LAK gives Nb₅B₆ (Cmmm) (cell chosen so that a < b) (remark: not checked against measurements) a ballistic conductance per area (across the (001) plane) of 0.568 ×10¹⁵ S/m², a ballistic conductance per area (across the (100) plane) of 0.623 ×10¹⁵ S/m², a ballistic conductance per area (across the (010) plane) of 0.577 ×10¹⁵ S/m², a ballistic conductance per area (across the (110) plane) of 0.624 ×10¹⁵ S/m², a ballistic conductance per area (across the (101) plane) of 0.584 ×10¹⁵ S/m² and a ballistic conductance per area (across the (011) plane) of 0.567 ×10¹⁵ S/m².
LAK gives Ni₃Sn₄ (C2/m) (remark: not checked against measurements) a ballistic conductance per area (across the (001) plane) of 0.484 ×10¹⁵ S/m², a ballistic conductance per area (across the (100) plane) of 0.397 ×10¹⁵ S/m², a ballistic conductance per area (across the (010) plane) of 0.620 ×10¹⁵ S/m², a ballistic conductance per area (across the (110) plane) of 0.601 ×10¹⁵ S/m², a ballistic conductance per area (across the (101) plane) of 0.426 ×10¹⁵ S/m² and a ballistic conductance per area (across the (011) plane) of 0.602 ×10¹⁵ S/m².